First-principles data

monoclinic BaIrO<sub>3</sub> (space group C2/m), Au replacing Ir (site 4 of 4), site fraction 1/6 by r²SCAN => density of states within about 0.4 eV of the Fermi level 0.365 states/eV per atom, spin polarisation near the Fermi level -31.39 %, net spin moment of the cell 3.96 μB, largest spin moment on one atom 0.693 μB
D022 HfGa<sub>3</sub>, In replacing Ga (site 2 of 2), site fraction 1/27 by r²SCAN+SOC (remark: doubtful: it includes the strain energy of another functional's geometry) => substitution energy 0.4 eV
HfZr2Ti2N5 (space group Immm) by PET-OMat-S (machine-learned potential) (remark: without LO-TO splitting) => highest zone-center phonon 574 cm⁻¹
rhombohedral MoB<sub>2</sub>, Cu replacing Mo, site fraction 1/8 by AM05 => density of states within about 0.4 eV of the Fermi level 0.299 states/eV per atom